Crystal & Space group & Case & Functional & Remark & Result & measured \\
\hline
Cu7 H6 Ru1 & Fm-3m & - & r²SCAN & - & volume 8 Å^3/atom & - \\
O1 V1 & Cmcm & - & r2SCAN+U & - & D_calc 5.57 g/cm³; energy relative to the most stable decomposition products 34 meV/atom & O1 V1 (rock-salt, Fm-3m): density = 5.758 g/cm³ (287 K) \\
Fe1 Ni2 Pt1(212) surface & P4/mmm & - & r²SCAN & - & specific surface energy 2.3 J/m2 & - \\
ZrNb13N & P4/mmm & (001) surface & r²SCAN & - & specific surface energy 1.6 J/m2 & - \\
Al1 As4 Cd1 Ga1 Si1 & I-4 & - & r2SCANh & - & volume 23 Å^3/atom & - \\
Co3 Cu1 Fe8 & P4/mmm & - & r²SCAN & - & formation enthalpy -0.1 eV atom⁻¹ & - \\
Zn4Si8O17(BO3)2 & P1 & - & r2SCAN, of the electrons alone, at long wavelengths & - & birefringence Δn 0.047; refraction index 1.553 & - \\
Ag1 Ba2 O4 Sc1(110) surface & P4/mmm & - & r²SCAN & - & VBM depth below vacuum 4.9 eV & - \\
Be3 P2 Se2 & I41/amd & - & r2SCAN+rVV10 & - & formation enthalpy -0.7 eV atom⁻¹ & - \\
Cu2 In2 Pd5 & Cmmm & - & r²SCAN & - & volume 15 Å^3/atom & - \\
Sn1 Te3 Zr1(102) surface & Pnma & - & r²SCAN & - & specific surface energy 0.1 J/m2 & - \\
Mg4 S1 Se3 & P63/mmc & - & r2SCAN+rVV10 & - & volume 23 Å^3/atom & - \\
Cs1 S6 Sn4 Tl3(100) surface & P21 & - & r²SCAN & - & VBM depth below vacuum 4.5 eV & - \\
Pr1 Te2 Tl1 & R-3m & carriers: electrons & PBEsol, with the gap widened to HSE06's & 4f levels left out & ε_∞ (scissor-corrected to the HSE06 gap) 9.3; static relative permittivity ε_r with the bandgap opened to match HSE06 23.6 & - \\
Bi6 O12 W1 & R-3 & temperature: 300 & derived from AMSET without the carriers' screening of phonons (r2SCAN's bands fitted to HSE06's, with spin-orbit coupling), and from the phonons' Boltzmann equation (r2SCAN+rVV10) & - & peak n-type ZT at 900 K with the lattice thermal conductivity scaled from 300 K 0.22 & - \\
Ag6 Cu3 Si2 Zn2 & I-43m & - & r²SCAN & - & formation enthalpy 0.1 eV atom⁻¹ & - \\